With DFT-HSE06, we obtain for Ta2Al3Ti2 (R-3m) (remark: without LO-TO splitting) an ω_max(Γ) of 326 cm⁻¹.

Calculations on TaW2S4Se2 (P3m1) with HSE06+D3(BJ) (remark: doubtful: it includes the strain energy of another functional's geometry) yield an enthalpy of formation of -0.88 eV atom⁻¹.

With EAM (force field), we obtain for W4Ni (I4/m) (remark: without LO-TO splitting) an ω_max(Γ) of 232 cm⁻¹.

Calculations on Ag2C3S3 (P-1) with WC yield an average DOS within approximately ±0.4 eV of the Fermi level of 0.214 states/eV per atom.

Calculations on Ba2UNiO6 (Fm-3m) with DSH yield a computed band gap of 4.17 eV.

With TM, we obtain for Hf2Zr3N4 (P-3m1) (at 12 GPa) (remark: doubtful) an average DOS within approximately ±0.2 eV of the Fermi level of 0.420 states/eV per atom.

With DFT-r2SCAN, we obtain for titanium dioxide(B) (shear strain of +4.5% between the [001] and [010] directions) an effective mass of electrons of 2.14 mₑ. In the lab, unstrained TiO2 (anatase, I41/amd) shows an electron mass of 1 m_e (single crystal).

With DFT-HSE06, we obtain for Zr2Mo2CrC5 (R3m) a net magnetization of 0.20 Bohr magnetons per atom.

With EAM (force field), we obtain for Ta7Mo (P4/mmm) (-1% biaxial strain in the (001) plane) a ΔE vs. the undeformed cell of 2.541 meV atom⁻¹ and a mean in-plane stress σ∥ (positive = tensile) of -2.298 GPa.

With DFT-PBEsol, we obtain for MnFe4Ni15 (P4/mmm) a cell volume per atom of 10.7 Å³ per atom.

Calculations on Hf2Zr2TiS10 (R3m) with DFT-r2SCAN yield a cell volume per atom of 18.8 Å³ per atom.

With DFT-PBEsol, we obtain for ordered NaBr0.5I0.5 (R-3m) (50% unlike-species pairs, P2/m ordering) a ΔE relative to the R-3m configuration of -0.002 meV atom⁻¹.

With rev-vdW-DF2, we obtain for V2MoS8 (Cmm2) (at 0.5 GPa) an average DOS within approximately ±0.4 eV of the Fermi level of 0.374 states/eV per atom.

Calculations on Cs2NaP (P6_3/mmc) with BLYP+D3(BJ) yield an enthalpy of formation of -0.54 eV atom⁻¹.

Calculations on VIrCoSn (F-43m) (using the MnIrCoSn cell parameters) with DFT-PBEsol yield a mean nearest-neighbor separation of 2.645 Å and a mean distance between the vanadium site and the 8 closest atoms of 2.645 Å.

With DFT-r2SCAN, we obtain for VCoGe (Pnma) a cell volume per atom of 12.6 Å³ per atom.

With r2SCAN+D3(BJ), we obtain for ordered InSe0.5S0.5 (P-6m2) an effective mass of electrons of 0.15 mₑ.

With DFT-PBEsol, we obtain for delafossite copper indium oxide (under uniaxial strain of -0.5% in the [1-100] direction) a lowest optical-branch frequency at the BZ center (negative for an imaginary mode) of 124.7 cm⁻¹.

Calculations on TiCo2PdSi4 (Pm) with WC yield an average DOS within approximately ±0.2 eV of the Fermi level of 0.476 states/eV per atom.

With HSE06+D3, we obtain for AlSbSe (P2_1/m) a computed smallest direct gap of 2.278 eV, a Voigt–Reuss–Hill shear modulus of 9.99 GPa, a Young's modulus (Voigt–Reuss–Hill average) of 24.55 GPa and an isotropic Poisson ratio (VRH) of 0.229.

Calculations on C28H22O2S4 (P21/c) (at 2 GPa) with r2SCAN+D3(BJ) (remark: doubtful: two programs disagree under rVV10) yield a directionally averaged hole effective mass (harmonic mean) of 1.301 mₑ.

With DFT-r2SCAN, we obtain for InGa5P2Sb4 (P3m1) (at 4 GPa) a lattice constant a of 4.122 Å, a lattice parameter c of 20.63 Å, a theoretical density of 5.539 g/cm^3, a mean nearest-neighbor separation of 2.493 Å, a shortest In–X distance (X in the first shell) of 2.689 Å and a longest In–neighbour distance in the first coordination sphere of 2.744 Å.

With ωB97X, we obtain for FeO4 (C2/c) (at 1.5 GPa) an E_onset (α = 10 μm⁻¹) of 6.657 eV, an optical reflectivity at a wavelength of 589 nm of 14.51 %, a real part of the complex refractive index at 589 nm of 2.230, an extinction coefficient at 589 nm of 0.000, a real part of the complex refractive index at 193 nm of 3.241 and an extinction coefficient at 193 nm of 0.001.

With DD-RSH-CAM, we obtain for Na2H16SO12 (P-1) a computed smallest direct gap of 10.74 eV.